At the DFT (r2SCAN) level, Ti2TaAl3 (Cmmm) (remark: without LO-TO splitting) shows an ω_max(Γ) of 326 1/cm. At the DFT (PBEsol) level, Ta4Au (Fmmm) (-3% (010) biaxial strain, out-of-plane dimension fixed) (remark: without LO-TO splitting) shows an ω_max(Γ) of 191 1/cm.